Computed values

With PW91, we obtain for BiLiReSb (I4/mmm, no. 139) a formation energy of 0.31 eV/atom. Calculations on Cl4Zr (P2/c, no. 13) with DFT (LDA) (remark: doubtful: it includes the strain energy of another functional's geometry) yield a formation energy of -2.01 eV/atom. In the lab, it shows a formation enthalpy of -982 kJ/mol (298 K). With r²SCAN+rVV10, we obtain for MgGe2ZrO5 (P3m1) a formation energy of -2.06 eV/atom. Calculations on Co2S2Tl (I4/mmm, no. 139) with DFT (LDA) yield a formation energy of -0.53 eV/atom. Calculations on AlScInN3 (Imm2) with DFT (PBEsol) yield a formation energy of -0.98 eV/atom. With DFT (LDA), we obtain for As2In3P (P3m1, no. 156) a formation energy of -0.20 eV/atom. Calculations on ordered WS0.5Se1.5 (P3m1, no. 156) with r²SCAN+rVV10 (remark: doubtful: it includes the strain energy of another functional's geometry) yield a formation energy of -0.68 eV/atom. With WC, we obtain for CdMg2O3 (P3m1, no. 156) (remark: doubtful: it includes the strain energy of another functional's geometry) a formation energy of -2.11 eV/atom. Calculations on Au2Ga (P63/mmc) with DFT (PBE) (remark: doubtful: it includes the strain energy of another functional's geometry) yield a formation energy of -0.08 eV/atom. With DFT (PBEsol), we obtain for Co2V2Zr (I4/mmm, no. 139) a formation energy of 0.04 eV/atom. Calculations on BiFSn (P3m1, no. 156) with PBE+D3(BJ) yield a formation energy of -0.83 eV/atom. With DFT (PBEsol), we obtain for AlGaP2 (P4/mmm) a formation energy of -0.21 eV/atom. With SCAN, we obtain for GeCdSeTe (P-6m2) (remark: doubtful: it includes the strain energy of another functional's geometry) a formation energy of -0.10 eV/atom. With MACE-MPA-0 (machine-learned potential), we obtain for ordered Al0.5Sc0.5N (P3m1, no. 156) a formation energy of -1.54 eV/atom. With PET-OMat-S (machine-learned potential), we obtain for C8PbSi7 (P3m1, no. 156) a formation energy of 0.07 eV/atom. With r²SCAN+D3(BJ), we obtain for Cu2Se4SiZn (I-4, no. 82) (remark: doubtful: it includes the strain energy of another functional's geometry) a formation energy of -0.48 eV/atom. With optB88-vdW, we obtain for Li2O6WZr (R3, no. 146) (remark: doubtful: it includes the strain energy of another functional's geometry) a formation energy of -2.84 eV/atom. With DFT (PBE), we obtain for Li2NbBiO6 (R3) (remark: doubtful: it includes the strain energy of another functional's geometry) a formation energy of -1.84 eV/atom. With DFT (PBEsol), we obtain for CeCuGdO4 (Cmcm, no. 63) a formation energy of -2.75 eV/atom. With rSCAN, we obtain for AlGa5Sb6 (Cm, no. 8) (remark: doubtful: it includes the strain energy of another functional's geometry) a formation energy of -0.24 eV/atom. With DFT (PBEsol), we obtain for CuNd2O4 (Fmmm, no. 69) a formation energy of -2.52 eV/atom. With TPSS, we obtain for Mg2Cd3O5 (I-4m2) (remark: doubtful: it includes the strain energy of another functional's geometry) a formation energy of -1.64 eV/atom. With DFT (r2SCAN), we obtain for ordered Pt3Sb0.5As0.5 (I4mm, no. 107) (remark: doubtful: it includes the strain energy of another functional's geometry) a formation energy of -0.11 eV/atom. With MACE-MPA-0 (machine-learned potential), we obtain for CuIn (Pm-3m, no. 221) a formation energy of 0.13 eV/atom. With DFT (PBE), we obtain for CoCu (P-3m1) a formation energy of 0.06 eV/atom. Calculations on Ru3Co5Si8 (Cm) with DFT (PBE) yield a formation energy of -0.52 eV/atom. Calculations on ordered SnSe0.25Te0.75 (R-3m, no. 166) with PET-MAD-S 1.6 (machine-learned potential) yield a formation energy of -0.31 eV/atom. With DFT (PBEsol), we obtain for CoGe2Pd (Pmm2, no. 25) a formation energy of -0.25 eV/atom. With DFT (PBE), we obtain for ordered Hf0.5Ti0.5S2 (P21/m, no. 11) a formation energy of -1.41 eV/atom. With DFT (LDA), we obtain for ordered K0.75Na0.25LiS (P-43m, no. 215) a formation energy of -1.23 eV/atom. Calculations on CHfNTi (Cm, no. 8) with DFT (PBEsol) yield a formation energy of -1.47 eV/atom. Calculations on ordered Ti0.5Zr0.5Ge0.5Si1.5 (C222, no. 21) with DFT (PBE) (remark: doubtful: it includes the strain energy of another functional's geometry) yield a formation energy of -0.50 eV/atom.